Compound, Case, Method, Remark, Binding energy per atom relative to isolated adatoms (positive = bound) [eV], E_(N−1) + E1 − EN (adsorbed clusters and isolated adatom) [eV], Formation energy per atom relative to the bulk metal [eV], Eb/n relative to isolated gas-phase atoms (positive = bound) [eV]
2-atom molybdenum cluster supported on bare β-Si₃N₄(0001), "most stable configuration found, no reaction with the surface", rev-vdW-DF2, "the same calculation in r2SCAN+rVV10 missed its lab check; an atom lies within the surface; the surface is metastable, as it has a lower form", 0.45, 0.90, 0.61, 6.14